Relaxed structures from a DFT study of the reaction H2O2* + O* → OOH* + OH* on Mo(110) precovered with 10.7 O per nm²

They can include metastable forms and reference structures, such as a clean host or a free molecule. Learned potentials proposed many of the starting structures, and made any amorphous part.

A slab (Mo64O12), relaxed in rev-vdW-DF2 with the first 32 atoms held:
76
Lattice="10.9074 0 0 -3.6358 10.2836 0 0 0 22.5" pbc="T T F"
Mo 0 0 6
Mo 2.727 0 6
Mo 5.454 0 6
Mo 8.181 0 6
Mo -0.909 2.571 6
Mo 1.818 2.571 6
Mo 4.545 2.571 6
Mo 7.272 2.571 6
Mo -1.818 5.142 6
Mo 0.909 5.142 6
Mo 3.636 5.142 6
Mo 6.363 5.142 6
Mo -2.727 7.713 6
Mo 0 7.713 6
Mo 2.727 7.713 6
Mo 5.454 7.713 6
Mo 0.909 1.285 8.226
Mo 3.636 1.285 8.226
Mo 6.363 1.285 8.226
Mo 9.089 1.285 8.226
Mo 0 3.856 8.226
Mo 2.727 3.856 8.226
Mo 5.454 3.856 8.226
Mo 8.181 3.856 8.226
Mo -0.909 6.427 8.226
Mo 1.818 6.427 8.226
Mo 4.545 6.427 8.226
Mo 7.272 6.427 8.226
Mo -1.818 8.998 8.226
Mo 0.909 8.998 8.226
Mo 3.636 8.998 8.226
Mo 6.363 8.998 8.226
Mo 6.37 5.131 10.448
Mo -0.012 7.69 10.429
Mo 2.698 7.72 10.429
Mo 8.15 7.685 10.432
Mo -0.839 2.586 10.458
Mo 1.898 2.552 10.489
Mo 4.616 2.553 10.471
Mo 7.327 2.573 10.472
Mo -1.807 5.131 10.475
Mo 3.658 5.149 10.466
Mo 0.936 5.154 10.469
Mo 5.418 7.727 10.525
Mo -0.875 10.24 10.465
Mo -3.611 10.26 10.522
Mo 1.85 10.257 10.464
Mo 4.579 10.272 10.489
Mo 4.423 6.417 12.598
Mo -1.944 8.727 12.638
Mo 1.256 1.176 12.741
Mo 4.035 1.25 12.704
Mo 6.723 1.327 12.689
Mo 9.44 1.412 12.686
Mo 2.83 3.737 12.663
Mo 0.136 3.778 12.718
Mo 8.274 3.845 12.739
Mo 5.525 3.864 12.74
Mo -0.961 6.322 12.664
Mo 1.747 6.333 12.653
Mo 7.192 6.38 12.672
Mo 0.646 8.88 12.673
Mo 3.364 8.922 12.692
Mo 6.039 9.092 12.93
O -0.893 10.205 13.676
O 1.846 10.213 13.681
O 4.549 10.246 13.701
O 7.462 8.074 13.823
O 10.695 0.402 13.878
O 1.484 2.847 13.892
O 4.15 2.873 13.904
O 6.88 2.914 13.923
O 0.44 5.469 13.886
O 8.565 5.532 13.889
O 5.686 5.574 13.878
O 9.624 2.97 13.958
